DFT-r2SCAN predicts that an O atom (bonded to 2 In and 1 Ga at 1.92 to 2.10 Å) in a-InGaO (In:Ga = 1:1) (defect-free, quenched sample 6) (remark: such values missed their lab check; a learned potential made the glass) has a quadrupole coupling C_Q of ¹⁷O of 4.35 MHz and a field-gradient asymmetry η of 0.63.

r²SCAN with half a core hole predicts that an O atom (neighbours In at 2.02 Å (which has 4 O), In at 2.07 Å (5 O), In at 2.19 Å (5 O); 2.58 Å from the defect) at an O vacancy (charge +2; the missing O was bonded to 4 In; nearest metals In at 2.3 Å, In at 2.5 Å, In at 2.6 Å, In at 2.9 Å and In at 3.2 Å) in amorphous In-Ga-Zn-O (In:Ga:Zn = 3:2:1) (1 eV broadening, energy scale calibrated to ZnO's measured peak) (remark: not checked against measurements; a learned potential made the glass) has a peak cross-section of the O K-edge absorption (1st of 3 peaks) of 1.15 Mb, a peak cross-section of the O K-edge absorption (2nd of 3 peaks) of 0.79 Mb and a peak cross-section of the O K-edge absorption (3rd of 3 peaks) of 0.68 Mb.

r²SCAN+rVV10 predicts that a molybdenum vacancy close to the a-SiO2/ML-MoS2 interface (3.1 Å into the monolayer MoS2 from interface 2, at a site bonded to 6 S) (remark: one site in one model; includes a wider rearrangement of the stack; the carrier is trapped on other atoms nearby; not converged with the cell's size; the same calculation in HSE06 missed its lab check) has an effective correlation energy U (charge +1) of 0.77 eV, an effective correlation energy U (charge 0) of 0.63 eV and an effective correlation energy U (charge -1) of 0.54 eV.

transition-state theory on RPBE with PBEsol's prefactor gives a single Ni adatom at an A step (with a square microfacet) of Ti(0001) (remark: the same calculation in r2SCAN+rVV10 missed its lab check on barriers) a rate per path of descending the step by a hop (25 °C) of 4.9e-07 s⁻¹, a rate per path of descending the step by a hop (100 °C) of 0.0029 s⁻¹, a rate per path of descending the step by a hop (250 °C) of 58 s⁻¹ and a rate per path of descending the step by a hop (400 °C) of 14000 s⁻¹.

PBEsol on r²SCAN geometries predicts that vacancy-assisted iridium migration in MoC (P-6m2) (on C's site, paired with a vacancy of C) (remark: not checked against measurements; an upper bound; activation energies built on it missed their lab check) has a migration barrier (within the (001) plane) of 3.18 eV, a upper bound on the migration barrier (in all three dimensions) of 4.59 eV and a top of the highest hop in which the guest moves (above the lowest guest-vacancy pair) of 1.50 eV.

LAK on r²SCAN geometries gives an O atom (bonded to 1 In and 3 Ga; to 1 In and 2 Ga without the defect; 2.90 Å from the defect) at an O vacancy holding one H (charge -1; as H on metal; the missing O was bonded to 2 Ga; nearest metals Ga at 1.9 Å, Ga at 2.3 Å, Zn at 2.6 Å, Ga at 2.9 Å and Zn at 3.0 Å) in amorphous In-Ga-Zn-O (In:Ga:Zn = 1:4:1) (remark: such values missed their lab check; a learned potential made the glass; metals trap two of the electrons, and in HSE06 such forms are almost never as stable as charge +1) a quadrupole coupling C_Q of ¹⁷O of -2.17 MHz.

r²SCAN+rVV10 predicts that a single Ga adatom on monolayer MoS2 (remark: this method missed its lab check on barriers; the program warned about an electronic state; may depend on the cell and k-mesh) has a hopping diffusion barrier in the easiest direction of 0.170 eV.

r²SCAN molecular dynamics gives one impact of a neutral 25 eV Ar atom on α-cristobalite SiO2(101) with 4.9 single silanols per nm², after adding 4.9 HCl per nm² (incident along the normal, on a line that passes 1.69 Å from H 0.7 Å above the top and 1.79 Å from O at the top, slab at 0 K, at the moment of the greatest force on the projectile) (remark: one trajectory, not a mean) a force on the projectile of 29.5 eV/Å, a distance from the projectile to the nearest Si atom of 1.64 Å, a depth of the projectile (below the host's highest atom, negative above it) of 1.59 Å and a kinetic energy of the projectile of 3.44 eV.

DFT (LDA) predicts that antipolar orthorhombic (Pbca) Hf0.5Zr0.5O2 doped with 6.25 cat.% Er, charge-compensated by oxygen vacancies on 1.56% of the O sites (clamped to the polar phase's (111) plane at +2% biaxial strain, in its own lowest orientation, one quasi-random Hf15Zr15Er2O63 cell) (remark: not checked against measurements) has an energy relative to the polar Pca21 film of -9.5 meV per formula unit.

DFT-r2SCAN predicts that an O atom (bonded to 2 In and 2 Zn; 3.31 Å from the defect) at an O vacancy with one H 3.6 Å away (charge -1; as H on metal; the missing O was bonded to 1 In, 2 Ga and 1 Zn; the metals nearest to the vacant site are Ga at 1.3 Å, In at 1.7 Å, Zn at 2.7 Å, Ga at 3.1 Å and Zn at 3.3 Å) in amorphous In-Ga-Zn-O (In:Ga:Zn = 2:1:3) (remark: such values missed their lab check; a learned potential made the glass; metals trap two of the electrons, and in HSE06 such forms are almost never as stable as charge +1; the sign means little, as η is near 1) has a quadrupole coupling C_Q of ¹⁷O of -2.43 MHz and a field-gradient asymmetry η of 0.94.

DFT-HSE06 gives interstitial H (charge 0; as H on metal; nearest metals Zn at 1.8 Å, Zn at 1.8 Å, Zn at 3.4 Å, Zn at 3.4 Å and Ga at 3.5 Å) in amorphous InGaZnO4 of low density (5.53 g/cm³) (remark: not checked against measurements; a learned potential made the glass) an energy relative to the mean of the two neighbouring charge states (positive if this form is never stable, counting only the hydride at -1) of 2.04 eV.

RPBE on r²SCAN geometries predicts that hafnium substituting for silicon in ZrSi2 (Cmcm) (the lowest of the inequivalent sites, rich limits set by the pure elements or spontaneous vacancies, ignoring other compounds) (remark: not checked against measurements) has a solution energy (Zr-rich, Hf from bulk Hf) of 0.43 eV and a solution energy (Si-rich, Hf from bulk Hf) of 1.26 eV.

DFT-HSE06 predicts that Ge on Y's site next to Ge on Y's site in cubic Y2O3 (Ia-3) (charge -1, spin 1/2, on the Y site with 6 O at a mean 2.28 Å and the Y site with 6 O at a mean 2.28 Å, about C1 symmetry, nucleus: O with 1 Ge at 1.87 Å and 3 Y at 2.36 to 2.45 Å, 1.87 Å from the atom with the most spin) (remark: this charge is never the stable one) has a principal ¹⁷O hyperfine value (smallest in size) of -56.0 MHz, a principal ¹⁷O hyperfine value (middle in size) of -56.3 MHz, a principal ¹⁷O hyperfine value (largest in size) of -108 MHz and a core-polarization part of the isotropic ¹⁷O hyperfine coupling of 13.3 MHz.

optB88-vdW//rev-vdW-DF2 predicts that the reaction Hf(CH3)2Cp2* → Hf(cyclo[CCHCHCHCH])(CH3)2(Cp)* + H* on Si-terminated HfSi(210) (axes b < c < a) (remark: the same calculation in rev-vdW-DF2 missed its lab check) has an activation barrier from the adsorbed reactant of 1.02 eV and an energy of the transition state relative to the gas-phase reactant of -0.35 eV.

PBEsol on r²SCAN+rVV10 geometries gives a wurtzite Al0.86Sc0.14N(0001) film sandwiched between two Ni(111) electrodes under short-circuit boundary conditions (8 cation planes thick, ordered alloy with zigzag chains of the rarer cation, fcc Ni strained to fit the film, abrupt single-domain model) (remark: the same calculation in HSE06 missed its lab check) an electron barrier (interface that the polarization points away from) of 1.73 eV, an electron barrier (interface that the polarization points toward) of 1.98 eV, a hole barrier (interface that the polarization points away from) of 1.68 eV and a hole barrier (interface that the polarization points toward) of 1.43 eV.

r²SCAN ΔSCF on r²SCAN+rVV10 geometries gives a C atom (bonded to 2 H, N and C) of intact adsorbed HNEtMe on clean α-Al2O3(0001) (coverage 0.73 per nm²) a core-level C 1s binding energy (from the vacuum level of the adsorbate-free surface, calibrated to one measured line) of 291.65 eV.